At the PBE+D3(BJ) level, WMoS4 (space group R3m) shows a cell length a of 3.155 Å and a c-axis lattice parameter of 36.09 Å.
At the PBE level, ordered CdS0.75Se0.25 (space group R3m, no. 160) shows a cell length a of 4.244 Å and a c-axis lattice parameter of 41.63 Å.